DFT results

compound  space group  system  functional  remark  EA [eV]
Er3LaS6  P21/m, monoclinic  (100)-oriented surface, outermost layer S, subsurface Er and S, from the bulk band edges  r2SCAN  4f levels left out  4.00